We ran DFT-r2SCAN on tungsten migration along a Σ5 [001](210) symmetric tilt grain boundary of bcc-Mo (remark: this method missed its lab check; may depend on the cell's width) and found that its E_seg relative to the most stable bulk Mo site (negative = bound) is -0.01 eV.